Simulation summary

thermal MoSi2 ALD on the Si termination of hexagonal MoSi2(10-11) with MoCl4 in the first half-cycle and SiH3Cl in the second, doses: 10 Pa for 2 s then 100 Pa for 10 s, with 5 s purges
functional: a mean-field microkinetic model on optB88-vdW//rev-vdW-DF2 (worse than guessing on published processes)
remark: this model missed its lab check; some by-products' volatility is assumed; saturation is unsure, as dense layers rebuild the surface; no growth of MoSi2; that may be false, as this functional puts deposition too far uphill
net growth per cycle (GPC) of Mo at 100 °C: 0.00 atoms/nm²
net growth per cycle (GPC) of Si at 100 °C: -0.0087 atoms/nm²

amorphous multicomponent oxide with In, Ga and Zn cations in a mole ratio of 1:2:1, O atom (bonded to 2 Ga and 1 Zn at 1.82 to 1.97 Å), defect-free, quenched sample 5
functional: HSE06 on r2SCAN geometries
remark: such values missed their lab check; a learned potential made the glass; the sign means little, as η is near 1
oxygen-17 quadrupolar coupling C_Q: -5.55 MHz

a-In-Ga-O (cation ratio In:Ga = 1:1), O atom (bonded to 2 In and 2 Ga at 1.88 to 2.43 Å), defect-free, quenched sample 6
functional: DFT (r2SCAN)
remark: such values missed their lab check; a learned potential made the glass
oxygen-17 quadrupolar coupling C_Q: -3.86 MHz
asymmetry parameter η of the electric field gradient tensor: 0.87

m-hafnium oxide, Cu–La defect pair (Cu_i–La_Hf), in its lowest form at each charge
functional: DD-r2SCAN
remark: not checked against measurements
relaxation volume in charge state 0: 17.5 Å^3
slope of the defect formation energy versus biaxial strain in the (001) plane (tensile positive) for charge state 0: -398 meV/%
strain derivative of the defect formation energy under uniaxial tension along [100], charge state 0: -116 meV/%

bare Ir(111), ordered monolayer of the carboxylic acid C12H22O2 (R-COOH → RCOO* + ½ H2, R = undec-10-enyl), 3.93 molecules per nm², 1 per cell
functional: r2SCAN+rVV10 on rev-vdW-DF2 geometries
remark: this kind of calculation missed its lab check; such changes were mostly too negative
work function shift relative to the uncoated surface: -1.78 eV

bare Mo(110) surface, band of the C-H stretch of CH bonded to two C and two Mo (4 modes per cell) at the reacting site after the step RuCp2 → Ru(C5H5)* + C5H5*, 1.1 nm² cell
functional: rev-vdW-DF2
remark: not checked against measurements; the product may have lower forms
surface-normal component of the infrared intensity per cell: 0.6 km/mol

zinc oxide, Te-for-O substitution (TeO), charge +1, spin 1/2, about C1 symmetry, nucleus: O with 4 Zn at 1.94 to 2.00 Å, 3.37 Å from the atom with the most spin
functional: hybrid DFT (HSE06)
isotropic ¹⁷O hyperfine constant A_iso: -18.6 MHz
¹⁷O anisotropic hfi parameter (A∥ − a)/2: -9.49 MHz
¹⁷O quadrupole coupling constant: -0.94 MHz
η_Q: 0.27
∫(ρ↑ − ρ↓) dV over the atom's Voronoi cell: 0.059 electrons
net s-electron spin within the atom's projector augmented-wave sphere: 0.003 electrons

a-In-Ga-O (cation ratio In:Ga = 3:1), O atom (bonded to 4 In; 2.70 Å from the defect) at interstitial H (charge -1; as H on metal; nearest metals In at 1.7 Å, In at 2.0 Å, In at 3.0 Å, In at 3.3 Å and In at 3.4 Å)
functional: LAK on r2SCAN geometries
remark: such values missed their lab check; a learned potential made the glass; usually not the lowest form at this charge
oxygen-17 quadrupolar coupling C_Q: -2.99 MHz

InGaZnO4 (amorphous, surface OH: 6.9 nm⁻²), band of the O-H stretch of hydrogen-bonded OH bonded to Ga and In (the higher in wavenumber of 2 such; one mode per cell) at the reacting site before the step O-H* + O-WF5* → (O)2WF4* + HF (earlier: WF6 binds at O-H and loses F as HF), 1.2 nm² cell
functional: DFT (PBEsol)
remark: such values missed their lab check in r2SCAN+rVV10; one small patch, and a learned potential made the glass
wave number (harmonic): 3488 cm-1

NH-terminated TiN(111) (1 ML of NH on the sites of the next N layer), F atom (in F2HN, which has no bond to the surface; bonded to N; one of 2 alike) of reacted NF3 (split into F2HN (with H from the slab, with no bond to the surface) and F (on Ti)), coverage 1.08 per nm²
functional: r2SCAN+rVV10
remark: an idealized termination; other products may be lower
length of the F–N bond: 1.42 Å
vertical offset Δz from the highest non-H atom of the pre-adsorption surface: 2.7 Å

aluminum nitride, H–Zr defect pair (H_i–Zr_Al), charge -1, spin 1/2, about Cs symmetry, nucleus: Al with 4 N at 1.81 to 1.90 Å, 3.23 Å from the atom with the most spin, mean of 2 alike
functional: PBEsol on HSE06 geometries
remark: the sign means little, as η is near 1
²⁷Al nuclear quadrupole coupling constant (NQCC): 3.57 MHz

V_Si close to the interface of Si grown pseudomorphically on Si0.75Ge0.25(001), 7.6 Å into the Si0.75Ge0.25 from interface 1, at a site bonded to 1 Ge + 3 Si
functional: hybrid DFT (HSE06)
remark: one site in one model; a broken-symmetry spin state
total spin moment in charge state 0: 0.00 Bohr magnetons
min. Si-Ge distance across vacancy (charge state 0): 2.92 Å
highest Hirshfeld atomic spin density, on Si, q = 0: -0.43 Bohr magnetons

substitutional Mn on a Si site at the C54 TiSi2(001)/Ru(0001) coincidence interface, one solute atom per 0.79 nm², matched at 1:3 surface cells, rotated by 29.9°, Ru strained by 2% and 1.4%, with a the shortest axis and c the longest
functional: DFT (PBEsol)
remark: the same calculation in r2SCAN missed its lab check; an idealized interface, with no sites tried inside the Ru; the conductor would break within itself first
change in Griffith work of interfacial separation per solute atom (Rice-Wang, negative if embrittling), solute on the TiSi2 fracture surface: -0.59 eV

nickel monosilicide (space group Pnma, No. 62), randomly distributed Mo_Ni substitutional defects, 3.1 per 100 lattice sites, or 6% of the Ni sites
functional: r2SCAN on PBEsol geometries
remark: a cell changed shape, which a film might not allow
DOS at E_F: 0.28 states/(eV atom)

amorphous In-Ga-Zn oxide (In:Ga:Zn = 1:4:1), Ga atom (bonded to 4 O and 1 H; to 5 O without the defect; 1.79 Å from the defect) at an O vacancy holding two H (charge 0; as two H on metals; the missing O was bonded to 3 Ga and 1 Zn; nearest metals Ga at 1.7 Å, Ga at 2.0 Å, Ga at 2.4 Å, Zn at 2.7 Å and Ga at 3.5 Å)
functional: HSE06 on r2SCAN geometries
remark: such values missed their lab check; a learned potential made the glass
nuclear quadrupole coupling constant C_Q of ⁷¹Ga: 13.3 MHz

Mo replacing Si at the (114)[1-10] STGB in C11b WSi2, one solute atom per 0.82 nm²
functional: DFT (PBEsol)
remark: not checked against measurements
solute segregation energy to the energetically preferred site from a substitutional site in bulk WSi2 (negative if bound): -3.15 eV

cobalt aluminide (space group Pm-3m, No. 221), unsupported nanowire of diameter 2.11 nm with its axis along [100], made, 88 atoms per repeat, as Al44Co44
functional: RPBE on rescaled PBEsol geometries
remark: not checked against measurements
per-atom excess energy E_exc vs. bulk (0 K): 0.314 eV per atom
energy relative to bulk, normalised to the nominal surface area (T = 0 K): 2.28 J/m^2

reaction Ti(N(CH3)2)3(Cp)* → Ti(CH3NCH2)(N(CH3)2)2(Cp)* + H* on Si-terminated TiSi(210) (axes b < c < a)
functional: r2SCAN+rVV10//rev-vdW-DF2
remark: this method puts whole depositions too far uphill
surface reaction energy ΔE, each adsorbate in its own cell: 0.06 eV

reaction Mo(HCl)(NH)* → Mo(NH)* + HCl* on β-Mo2N(001)
functional: non-spin-polarized r2SCAN+rVV10//rev-vdW-DF2
remark: the same calculation in rev-vdW-DF2 missed its lab check; these minima needn't be the lowest
E_TS − E_min, with min the local minimum just before the transition state: 0.380 eV
reverse E_a from the product-side minimum next to the TS: 0.170 eV

CuAu-ordered GaAlAs2 (space group P-4m2), interstitial Mn, an ordered alloy
functional: DD-RSH-CAM
remark: a lower state may be missing; a less sure level; this method missed its lab check on levels
zero-phonon line (ZPL) for hole capture at q = +1: 1.64 eV
reorganisation energy λ for hole capture by a centre of charge +1: 0.60 eV
average phonon energy for hole capture in charge state +1: 21 meV
lower-bound Huang-Rhys factor for capture of a hole by the defect with charge +1: 28.7
crossing-point barrier for nonradiative multiphonon hole capture by the center in charge state +1: 0.46 eV
free-to-bound emission peak (radiative hole capture, initial q = +1): 1.04 eV

InAs (F-43m) with Ga on 1.56% of the In sites (2.8×10²⁰ cm⁻³), periodic array of neutral dopants, at the undoped r2SCAN+rVV10 lattice, no spin-orbit coupling
functional: TASK on r2SCAN geometries
remark: not checked against measurements
Ω_cell × rms electron–dopant matrix element M_kk′ for k and k′ 0.45 Å⁻¹ apart at 1.25 eV from the band edge: 68 eV Å³

alpha-Al2O3 (space group R-3c), Hf on Al's site next to Si on Al's site, charge +1, spin 1/2, about C3 symmetry, nucleus: O with 1 Si at 1.68 Å and 3 Al at 1.91 to 2.10 Å, 1.68 Å from the atom with the most spin, mean of 3 alike
functional: r2SCAN on HSE06 geometries
remark: this charge is never the stable one
¹⁷O quadrupole coupling constant: -3.37 MHz
∫(ρ↑ − ρ↓) dV over the atom's Voronoi cell: 0.023 electrons

boron-doped GaP (F-43m) with a dopant concentration of 7.7×10²⁰ atoms/cm³ (3.12% of the gallium replaced), periodic array of neutral dopants, at the undoped r2SCAN lattice, no spin-orbit coupling
functional: HSE06 on r2SCAN geometries
remark: not checked against measurements
ratio of doped to pristine conduction band velocity where E_F would lie with one electron per dopant, corrected for the array's zone folding: 0.96
unfolded conduction band (CB) weight at the Fermi level for an electron density equal to the dopant density: 87 %
B-projected weight of the conduction band at the E_F expected for one electron per dopant: 2.8 %
fraction of the conduction band on the replaced host atom prior to doping, at the filling level for one electron per dopant: 1.9 %

the reaction Rh(CH2CHCH2)(CO)2* → Rh(CH2CHCH)(CO)2* + H* on Al/Rh-terminated RhAl(110) precovered with 2.0 CH3CH(CH2)CH3 per nm², 1.01 nm² cell
functional: harmonic transition-state theory on optB88-vdW//rev-vdW-DF2
remark: the same calculation in rev-vdW-DF2 missed its lab check on clean surfaces' barriers; the layer rearranges into a higher form than its reference, and a lower one may exist; the barrier may be too high, as the path starts above the reactants' lowest state; may be too fast, as any rise to the separated fragments isn't counted
log₁₀ of the forward rate constant k_f (s⁻¹) at 200 °C: 3.6
log₁₀ of the forward rate constant k_f (s⁻¹) at 300 °C: 5.4
log₁₀ of the forward rate constant k_f (s⁻¹) at 400 °C: 6.6